hawleyite (CdS) by DFT-r2SCAN => highest phonon frequency 296 cm-1, highest longitudinal phonon frequency at gamma 293 cm-1, mean phonon frequency 173 cm-1, Debye temperature of the mean phonon frequency 332 K, widest phonon gap 81 cm-1, zero point energy 32.1 meV/atom; vs measured: zone-centre LO phonon 305 cm⁻¹ (zincblende, approximate); CdS (P63mc): Debye temperature 215 K (from elastic constants, low-temperature limit, T = 0)
SrHfGeO5 (space group C2/c, #15) by DFT-r2SCAN (remark: without LO-TO splitting) => top optical phonon 870 cm-1
RuAsP (space group P2/m, #10) by DFT-r2SCAN => rms displacement at 298 K (Ru, a) 0.051 Å, rms displacement at 298 K (Ru, b) 0.048 Å, rms displacement at 298 K (Ru, c) 0.050 Å, rms displacement at 298 K (As, a) 0.054 Å, rms displacement at 298 K (As, b) 0.061 Å, rms displacement at 298 K (As, c) 0.055 Å
Ag2ScAlTe4 (space group I-4, #82) by DFT-r2SCAN (remark: signs depend on the cell's orientation) => second-harmonic coefficient (d14) 79.9 pm/V, second-harmonic coefficient (d31) -5.75 pm/V
Ge5TeSe4 (space group C2/m) by DFT-r2SCAN (remark: has imaginary modes; without LO-TO splitting) => top optical phonon 164 cm-1
sigma-Ni2P2O7 (space group P21/c) by r²SCAN+U => energy above hull 0.0 meV/atom, density 4.23 g/cm³; vs measured: Ni2P2O7 (β, C2/m): density 4.1698 g/cm³ (single crystal, 853 K, X-ray density, high-temperature Weissenberg X-ray)
6H-Ba4Ta2O9 (space group P63/m, #176), hole carriers by HSE06 + spin-orbit coupling (remark: The holes are so heavy that they may hop rather than move in bands, which the calculation assumes) => Seebeck coefficient at 600 K (doping 1e+18 per cm³) 793 μV/K, Seebeck coefficient at 600 K (doping 1e+19 per cm³) 595 μV/K, Seebeck coefficient at 600 K (doping 1e+20 per cm³) 396 μV/K, Seebeck coefficient at 600 K (doping 1e+21 per cm³) 198 μV/K
Lu2MgGe2 (space group P4/mbm, #127), hole carriers by HSE06 + spin-orbit coupling => Seebeck coefficient at 600 K (doping 1e+18 per cm³) 6 μV/K, Seebeck coefficient at 600 K (doping 1e+19 per cm³) 6 μV/K, Seebeck coefficient at 600 K (doping 1e+20 per cm³) 5 μV/K, Seebeck coefficient at 600 K (doping 1e+21 per cm³) 3 μV/K